Calculated properties

| compound | system | theory | remark | N 1s XPS binding energy referred to the vacuum level of the surface before adsorption and calibrated to a single measured peak [eV] | N 1s CLS relative to the substrate component [eV] |
|---|---|---|---|---|---|
| (0001) surface of β-Si₃N₄ with NH₂ and NH coverages of 6.0 and 6.0 nm⁻² | surface N atom (bonded to 2 H and Si, and to Ga of the adsorbate; donating an H bond to N; level with the adsorbate-free surface's top heavy atom) beside the adsorbed product of the step N-GaMe2* + NH3 → N-GaMe(NH2)* + CH4 (earlier: GaMe3 binds at N-H and loses Me as CH4), surface coverage 0.67 nm⁻² | PBEsol ΔSCF on r²SCAN+rVV10 geometries | its lab check passed, but had no case like this; the product may have lower forms | 403.02 | 2.47 |